{"compound": "tetragonal Bi4PdRh", "space_group": "P4/mmm, No. 123", "method": "PET-MAD-S 1.6 (machine-learned potential)", "frequency of the lowest Γ-point optical mode (negative values denote imaginary frequencies) [cm⁻¹]": 43.59}